When gaseous TiCl2(NMe2) (name: dichloro(dimethylamido)titanium) is calculated with ωB97M-V without VV10//ωB97X-D3(BJ), the electric dipole moment is 3.72 D.
When PH3 adsorption on isolated single-layer h-BN without a substrate (not dissociated, surface concentration 0.74E14 cm-2) is calculated with RPBE-D3//r²SCAN+rVV10 (remark: not checked against measurements), the adsorption energy, negative when adsorption is favourable is -0.19 eV.
When tetragonal (P42/nmc) HfO2 with Al on 12.5% of the cation sites and compensating vacancies on 3.12% of the O sites, with the dopants clustered on neighbouring sites (relaxed lattice, Hf28Al4O62 simulation cell) is calculated with r²SCAN+rVV10 (remark: not checked against measurements; the tetragonal cell is distorted, and is tetragonal only on average), the B_VRH is 164 GPa and the shear modulus (Voigt–Reuss–Hill average) is 65 GPa.
We ran HSE06 on r²SCAN geometries on a Zn atom (neighbours O at 1.93, 1.95, 1.95 and 2.12 Å; H at 1.96 Å; nearest metal Zn at 2.98 Å; 1.96 Å from the defect) at interstitial H (charge 0; as H on metal; nearest metals Zn at 1.7 Å, Zn at 2.0 Å, Ga at 2.6 Å, Ga at 3.3 Å and In at 3.3 Å) in amorphous InGaZnO_x (In/Ga/Zn molar ratio 1/1/2) (remark: a learned potential made the glass; the structure isn't a minimum in HSE06; the isotropic part lacks core polarization; this form is never the stable one in HSE06) and found that its isotropic ⁶⁷Zn hyperfine coupling constant is -40.9 MHz, its ⁶⁷Zn hyperfine tensor eigenvalue closest to zero is -33.1 MHz, its ⁶⁷Zn hyperfine principal value (intermediate in magnitude) is -42.9 MHz and its ⁶⁷Zn hyperfine tensor eigenvalue of greatest magnitude is -46.6 MHz.
When the aqueous cleavage of the Si-O bond of Si(CH3)3-OSi(OH)3 (a cluster model of a silylated oxide or low-k film) by H3PO4 with H3O⁺ (3 further explicit waters, etchant at 1 mol/L, its parts already together, direct path with no adduct) is calculated with r²SCAN-D4/SMD//B3LYP-D4 (remark: this method missed its lab check), the ΔG_RC relative to isolated reactants (T = 25 °C) is 12.0 kJ mol⁻¹, the Gibbs free energy of the transition state (Si–O formation, Si–O cleavage and 2 H transfers) relative to the separated reactants at 25 °C is 99.3 kJ mol⁻¹ and the free energy of the product complex with respect to the isolated reactants at 25 °C is 3.6 kJ mol⁻¹.
We ran r²SCAN+rVV10 with HSE06 band edges on an oxygen interstitial defect (O_i) in cubic ZnTe (remark: a further charge may be stable; a lower state may be missing) and found that its most positive thermodynamically stable charge state is 0.00 e and its minimum stable charge state is -2 e.
We ran r²SCAN+rVV10 on (Ca, Hf)-codoped w-AlN with Ca on 8.33% and Hf on 8.33% of cation sites ((0001) epitaxial film, +1% biaxial strain, alloy modeled by one Al40Ca4Hf4N48 SQS) and found that its (Z*_11 + Z*_22)/2 of N, mean, with axis 3 along c is -2.62 e and its mean Z*_33 of N (3 ∥ c) is -2.81 e.
We ran DFT (r2SCAN) on a Zn atom (bonded to 4 O; 3.71 Å from the defect) at interstitial H (charge -1; as a hydroxyl; nearest metals Ga at 2.4 Å, Ga at 2.5 Å, Zn at 2.6 Å, Zn at 2.7 Å and In at 2.8 Å) in amorphous InGaZnO_x (In/Ga/Zn molar ratio 1/3/2) (remark: such values missed their lab check; a learned potential made the glass; metals trap two of the electrons, and in HSE06 such forms are almost never as stable as charge +1) and found that its ⁶⁷Zn quadrupolar coupling constant C_Q is -16.0 MHz and its EFG asymmetry parameter η is 0.53.
When a Ga atom (with a share of the trapped electrons; neighbours O at 1.86, 1.88 and 1.95 Å; nearest metal Zn at 2.34 Å; 2.62 Å from the defect) at interstitial H (charge -1; as a hydroxyl; nearest metals Zn at 2.3 Å, Zn at 2.4 Å, Ga at 2.5 Å, Ga at 2.6 Å and In at 2.6 Å) in amorphous InGaZnO_x (In/Ga/Zn molar ratio 3/1/1) is calculated with r²SCAN ΔSCF (remark: not checked against measurements; a learned potential made the glass; it may ionize in a larger cell; metals trap two of the electrons, and in HSE06 such forms are almost never as stable as charge +1; without the cell's charged background, about 0.2 eV higher per unit of positive charge), the Ga 2p chemical shift in binding energy, referenced to the average of all Ga sites in the defect-free film is -0.67 eV.
When Mo(CO)6 adsorbed on methylated amorphous SiO2 with 2.8 × 10¹⁴ Si-CH3/cm² and 1.4 × 10¹⁴ OH/cm² (SiOCH model) (in-plane cell area 1.45 nm², pressure of the gas 10 Pa) is calculated with transition-state theory on ωB97M-V//r²SCAN+rVV10 (remark: not checked against measurements; one patch of a glass that a learned potential made; the slab may have a lower form), the log10(equilibrium coverage) of the molecularly adsorbed species at 250 °C, as a fraction of sites and with reactions neglected is -7.7.
We ran rev-vdW-DF2 on the reaction Al(CH3CH(CH2)CH3)F* → Al(CH3CH(CH2)CH3)* + F* on Al-terminated Al3Ta(110) (remark: this method missed its lab check; the top lies below the separated reactants or products) and found that its activation energy from the adsorbed reactant is 0.60 eV.
We ran ωB97M(2)//PBE0-D3(BJ) on the gas-phase reaction [BCl2(OiPr)]2 → 2 BCl2(OiPr) (remark: not checked against measurements) and found that its ΔH_diss at 298 K is 42.4 kJ mol⁻¹.
We ran r²SCAN-D4//ωB97X-D3(BJ) on gaseous AsF2 (name: arsenic difluoride) (remark: not checked against measurements) and found that its vertical ionisation energy (VIE) is 9.28 eV, its adiabatic ionisation potential (AIP) is 9.15 eV, its vertical EA is 0.82 eV, its adiabatic electron affinity (AEA) is 1.02 eV and its vertical detachment energy (VDE) of the anion is 1.18 eV.
We ran rev-vdW-DF2 on chlorine adatom on nitrogen-precovered molybdenum (110) (8.0 × 10¹⁴ N atoms/cm²) (periodic surface cell of 1.12 square nanometres) (remark: this method missed its lab check on clean surfaces) and found that its surface binding energy of the adsorbate, E_b (negative if bound) is -3.42 eV and its change in adsorption energy relative to the clean surface (positive = weaker binding) is 1.01 eV.
When a vacancy of Mg next to a vacancy of O in MgO in Fm-3m (charge -1, spin 1/2, about C4v symmetry, nucleus: O with 6 Mg at 2.09 to 2.12 Å, 3.59 Å from the atom with the most spin, mean of 4 alike) is calculated with PBEsol on HSE06 geometries, the ¹⁷O isotropic hyperfine coupling constant is -1.97 MHz, the A_dip(¹⁷O) (A∥ = A_iso + 2A_dip) is -0.12 MHz, the ¹⁷O quadrupolar coupling constant C_Q is 0.03 MHz and the ∫(ρ↑ − ρ↓) dV over the atom's Voronoi cell is 0.001 electrons.
When a Zn atom (bonded to 4 O; 2.64 Å from the defect) at interstitial H (charge -1; as a hydroxyl; nearest metals Zn at 2.5 Å, In at 2.6 Å, Zn at 2.6 Å, In at 3.0 Å and Zn at 3.0 Å) in low-density a-InGaZnO4 (ρ = 4.75 g/cm³) is calculated with DFT (r2SCAN) (remark: not checked against measurements; a learned potential made the glass; it may ionize in a larger cell; metals trap two of the electrons, and in HSE06 such forms are almost never as stable as charge +1; without the cell's charged background, about 0.2 eV higher per unit of positive charge; with the core hole its sign may differ), the ΔE_B(Zn 1s, initial state) with respect to the pristine-film Zn average is -0.06 eV and the initial-state Zn 1s core-level binding energy shift relative to the same atom in the defect-free structure is 0.35 eV.
When O at an interstitial site in amorphous In-Ga oxide (In:Ga = 3:1 at. ratio) (at a site where it rests at charge 0 as a peroxide ion, with O bonded to In at 2.18 Å, In at 2.20 Å, In at 2.37 Å, and O bonded to Ga at 2.14 Å, In at 2.19 Å) is calculated with hybrid DFT (HSE06) (remark: a learned potential made the glass; not checked against measurements, and a related check on crystals missed; the RPA puts such levels lower in energy; one site in one model), the E_CBM - E(2−/0) is 0.49 eV.
When carbon substituting for oxygen (C_O) in ordered Hf0.5Zr0.5O2 in Cmmm, orthorhombic (4g site, 1 × Hf + 2 × Zr at avg. 2.10 Å) is calculated with DD-RSH-CAM, the nearest-neighbour C–O distance, charge state +4 is 1.28 angstrom, the off-center distance of the C dopant, charge state +4 is 1.64 angstrom, the nearest-neighbour C–Zr distance, charge state -1 is 2.13 angstrom, the off-center distance of the C dopant, charge state -1 is 0.03 angstrom, the nearest-neighbour C–Zr distance, charge state -2 is 2.02 angstrom and the off-center distance of the C dopant, charge state -2 is 0.01 angstrom.
We ran binary-encounter-Bethe (BEB) theory on Hartree-Fock orbitals with an ωB97M-V threshold on gaseous InHI (name: hydridoiodoindium) (remark: not checked against measurements) and found that its electron-impact TICS at 50 eV is 10.1 Å², its electron-impact TICS at 70 eV is 9.99 Å², its electron-impact TICS at 100 eV is 9.25 Å², its electron-impact TICS at 200 eV is 7.00 Å², its electron-impact TICS at 500 eV is 4.06 Å² and its electron-impact TICS at 1000 eV is 2.47 Å².
When the combined attack of HF(aq) and H3O⁺(aq) that cleaves the Si–N bond in silicon nitride modeled as the cluster Si(NH2)2(OH)-NH2 (with 3 extra waters treated explicitly, 1 mol L⁻¹ preassembled etchant, via an associative path other than the lowest path identified) is calculated with DLPNO-CCSD(T)/CBS//B3LYP-D4 plus ωB97M-V/SMD solvation (remark: this method missed its lab check; ωB97M-V's Si-N barriers are far below those from measured etch rates), the Gibbs free energy barrier at 25 °C (largest rise from the reactants or any preceding minimum) is 64.0 kJ mol⁻¹.
We ran ωB97M-V/C-PCM//B3LYP-D4 on H3PO4-assisted hydrolysis of the Si–N bond in the silicon nitride cluster model SiF3-NH2 in aqueous solution (3 extra explicit H2O, [etchant] = 1 M, associative alternative to the lowest pathway found) (remark: this method missed its lab check; ωB97M-V's Si-N barriers are far below those from measured etch rates) and found that its Gibbs free energy barrier at 25 °C (largest rise from the reactants or any preceding minimum) is 64.3 kJ mol⁻¹.
We ran DFT (r2SCAN) on diffusion of niobium-site zinc via niobium vacancies in Nb in Im-3m, cubic (path: the lowest for long-range travel) (remark: an unconfirmed saddle; the same calculation in PBEsol missed its lab check) and found that its pressure derivative of the migration barrier, dE_m/dP is 2.0 Å3, its lowest slope of migration energy vs. tensile biaxial strain in the (110) plane among hop orientations is -70 meV/%, its strain derivative of the migration barrier for biaxial strain in the (110) plane (tensile positive), maximum over orientations is 50 meV/% and its dE_m/dε (uniaxial stress ∥ [100], tensile ε > 0) is -7 meV/%.
When SnNb3S6 in P6322, hexagonal (geometry optimized at the r²SCAN level) is calculated with r²SCAN + Boltzmann transport with a constant mean free path (remark: this method missed its lab check; so anisotropic that a polycrystal's value can lie far from the mean), the ordinary R_H (B ∥ a, B → 0, 295 K) is 8.30 ×10⁻¹⁰ m³/C, the ordinary weak-field Hall coefficient at 295 K with the field along the c axis (negative for electron-like carriers) is 15.5 ×10⁻¹⁰ m³/C and the ordinary ⟨R_H⟩ (295 K, B → 0, orientation average) is 10.7 ×10⁻¹⁰ m³/C.
We ran RPBE on r²SCAN geometries on interstitial Mn in TiC in Fm-3m (remark: not checked against measurements) and found that its impurity formation energy of Mn with μ_Mn = E_bulk(Mn) is 5.96 eV.